DFT results

amorphous SiO2 with 4.1 OH/nm², reaction O-H* + Hf(NMe2)4 → O-Hf(NMe2)3* + HNMe2 (Hf(NMe2)4 = tetrakis(dimethylamido)hafnium) at a full inhibitor layer of benzotriazole (bound by benzotriazole + OH* → C6H4N3* + H2O; 2.1 per nm²), less one molecule per cell,, 1.45 nm² cell, gas at 10 Pa by transition-state theory on r2SCAN+rVV10 (remark: not checked against measurements; one patch of a glass that a learned potential made; the reference layer relaxed to a lower form; the slab has a lower form; with estimated vibrations) -> log10 of the net turnover frequency in s⁻¹ at 150 °C, neglecting competing reactions 2.1, log10 of the net turnover frequency in s⁻¹ at 250 °C, neglecting competing reactions 1.0, log10 of the net turnover frequency in s⁻¹ at 350 °C, neglecting competing reactions 0.2
single gas-phase pair of neutral F and Al atoms, lowest electronic state found, relative to the separate atoms by scalar-relativistic r2SCAN (remark: not checked against measurements) -> pair interaction energy at an interatomic distance of 0.8 Å 76.35 eV, pair interaction energy at an interatomic distance of 0.9 Å 41.53 eV, pair interaction energy at an interatomic distance of 1 Å 20.32 eV, pair interaction energy at an interatomic distance of 1.1 Å 7.888 eV, pair interaction energy at an interatomic distance of 1.2 Å 0.738 eV, pair interaction energy at an interatomic distance of 1.3 Å -3.271 eV